Simulation summary

DFT-PBEsol gives the (010) MgSi surface [P-1] (5.8 Å film) a density of states within about 0.2 eV of the Fermi level of 0.309 states/eV per atom.
DFT-PBEsol gives the (11-20) surface of AuCuSn2 [P-3m1] (6.3 Å film) a density of states within about 0.2 eV of the Fermi level of 0.610 states/eV per atom.